Formula  Space group  Theory  Result
AgPu4O12  #12  r2SCAN  μ_Ag -0.04 μ_B
Ca2LaPt  Pnma  r2SCAN  plasma energy 1.79 eV; rms electron group velocity at E_F 2.09 ×10⁵ m/s; ρ_0λ product 34.7 ×10⁻¹⁶ Ω m²; lowest plasma frequency ω_p 1.60 eV; ω_p,max 1.98 eV; resistivity scaling figure of merit ρλ for the best axis 27.7 ×10⁻¹⁶ Ω m²
Ba2ScGaO5  #74  r2SCAN  stiffness coefficient c44 58.4 GPa; stiffness coefficient c55 59.1 GPa; stiffness coefficient c66 62.0 GPa
Sc4CoZn3  #123  r2SCAN  nearest-neighbour bond length d(Sc–Co) 2.76 Å; nearest-neighbour bond length d(Sc–Zn) 2.87 Å